{"compound": "S5SeZn6", "space_group": "P3m1, No. 156", "system": "neutral S vacancy (VS) (site 3 of 5), 36 atoms per supercell, pure elements as reference", "method": "PW91", "remark": "doubtful: it includes the strain energy of another functional's geometry", "formation energy [eV]": 3.2}